- CrB-type tantalum monoboride, +0.75% strain applied along the [001] axis: hybrid DFT (HSE06) minimum optical phonon frequency ω_min at the Γ point (imaginary modes negative) 164.4 cm-1